Calculated properties

| compound | symmetry | system | functional | remark | result |
|---|---|---|---|---|---|
| amorphous 1:3:6 indium-gallium-zinc oxide | - | O atom (neighbours Ga at 1.94 Å (which has 4 O), Zn at 2.00 Å (5 O), Zn at 2.03 Å (4 O), In at 2.17 Å (5 O); 2.52 Å from the defect) at an O vacancy (charge +2; the missing O was bonded to 1 In, 1 Ga and 2 Zn; nearest metals Ga at 2.2 Å, Zn at 2.2 Å, Zn at 2.3 Å, In at 2.5 Å and Zn at 2.9 Å) | LAK on r2SCAN geometries | such values missed their lab check; a learned potential made the glass | quadrupole coupling C_Q of ¹⁷O 3.23 MHz; field-gradient asymmetry η 0.48 |
| amorphous HfO2 with 6.7 OH groups/nm² | - | Cl atom (bonded to Hf of the surface) of reacted SiH3Cl (split into SiH3 (on O) and Cl (on Hf)), coverage 0.84 × 10¹⁴ cm⁻² | HSE06 ΔSCF on r2SCAN+rVV10 geometries | its lab check passed, but had no case like this; one small patch, and a learned potential made the glass; other products may be lower | core-level Cl 2p3/2 binding energy (from the vacuum level of the adsorbate-free surface, calibrated to one measured line) 202.82 eV |
| elementary step SiHCl3* → SiHCl2* + Cl* on the Si termination of NbSi2(10-12) at 16.3 nm⁻² F precoverage | - | surface cell area 1.53 nm² | rev-vdW-DF2 | the layer has a lower arrangement that the search missed; the barrier may be too high, as the path starts above the reactants' lowest state; the surface itself rearranges; the layer rearranges into a higher form than its reference, and a lower one may exist; may include a further rebuilding of the surface | Si-Cl distance in the transition state (breaking bond) 2.54 Å; magnitude of the transition state's imaginary frequency (rigid slab) 166 cm-1; net Bader charge on the adsorbate in the transition state -0.18 e; zero-point correction to the forward barrier -0.03 eV |
| wurtzite BeO | P63mc | interstitial Pd, with the pure elements as reservoirs | HSE06 | a lower state may be missing; a hybrid suits this metal reservoir poorly; not checked against measurements | formation energy with Fermi level at valence band top (charge 0) 10.31 eV; formation energy with Fermi level at valence band top (charge -2) 25.05 eV; formation energy with Fermi level at valence band top (charge -4) 43.07 eV |